## amorphous gallium-zinc oxide (1:5 Ga:Zn), random atom, defect-free
HSE06 ΔSCF on r²SCAN geometries results
remark: not checked against measurements; a learned potential made the glass
core-level O 1s binding-energy shift (relative to its element's mean in the defect-free film, highest of 56 sites): 0.98 eV
scatter (1σ) of the core-level O 1s binding-energy shift (over 56 sites): 0.33 eV
core-level O 1s binding-energy shift (relative to its element's mean in the defect-free film, mean over the 3 sites where it's bonded to 2 Ga and 1 Zn): 0.45 eV
core-level O 1s binding-energy shift (relative to its element's mean in the defect-free film, mean over the 6 sites where it's bonded to 1 Ga and 2 Zn): -0.11 eV
core-level O 1s binding-energy shift (relative to its element's mean in the defect-free film, mean over the 22 sites where it's bonded to 1 Ga and 3 Zn): 0.23 eV
core-level O 1s binding-energy shift (relative to its element's mean in the defect-free film, mean over the 24 sites where it's bonded to 4 Zn): -0.02 eV

## Ge(001)–GeO2 interface, O atom (bonded to 1 H at 0.96 Å and 1 Ge at 1.73 Å with an angle of 117°; bonded to the added H; 2.0 Å into the amorphous GeO2 from the interface) at interstitial H (charge -1; 2.6 Å into the amorphous GeO2 from the interface) in a stack
r²SCAN ΔSCF on HSE06 geometries results
remark: atoms' shifts narrowly missed their lab check; one small model of the interface; atoms move off their sites; the H stays a proton, with its electrons on the stack's own atoms
core-level O 1s binding-energy shift (relative to the mean line inside the amorphous GeO2 without the defect): 0.30 eV

## amorphous indium gallium zinc oxide with an atomic ratio of In:Ga:Zn = 5:1:3, O atom (of those within 4 Å) whose 1s level changes most at interstitial H (charge -1)
LAK ΔSCF on r²SCAN geometries results
remark: not checked against measurements; a learned potential made the glass; without the cell's charged background, about 0.2 eV higher per unit of positive charge; some sites include a lasting rearrangement of the glass; most sites probably have a lower form
core-level O 1s binding-energy shift (relative to its element's mean in the defect-free film, mean over 24 sites): -0.40 eV
core-level O 1s binding-energy shift (relative to its element's mean in the defect-free film, lowest of 24 sites): -0.94 eV
core-level O 1s binding-energy shift (relative to its element's mean in the defect-free film, highest of 24 sites): 0.41 eV
core-level O 1s binding-energy shift (relative to its element's mean in the defect-free film, mean over the 3 sites where it's bonded to 2 In and 1 Zn): -0.66 eV
core-level O 1s binding-energy shift (relative to its element's mean in the defect-free film, mean over the 5 sites where it's bonded to 2 In and 2 Zn): -0.53 eV
core-level O 1s binding-energy shift (relative to its element's mean in the defect-free film, mean over the 3 sites where it's bonded to 3 In and 1 Zn): -0.70 eV

## α-cristobalite SiO2(101) with 4.9 single silanols per nm², O atom (in a molecule with no bond to the surface; bonded to C and Si; accepting an H bond from O; one of 3 alike) of intact adsorbed Si(nPr)(OMe)3, coverage 0.61 per nm²
PBEsol ΔSCF on r²SCAN+rVV10 geometries results
remark: not checked against measurements
core-level O 1s binding-energy shift (relative to O bonded to C and Si in gaseous Si(nPr)(OMe)3): 0.71 eV